Calculated properties

Within DFT (r2SCAN), cubic TiV2Cu intermetallic (space group F-43m) is found to have a density ρ of 6.532 g/cm³, an average nearest-neighbor distance ⟨dNN⟩ of 2.602 Å, an a-axis length of 6.008 Å and a mean Cu-site bond distance (CN = 8) of 2.602 Å.